Zn<sub>3</sub>CdTe<sub>4</sub> in P-43m / DFT-PBE / mixing energy relative to ZnTe and CdTe in the F-43m structure: 10.00 meV per atom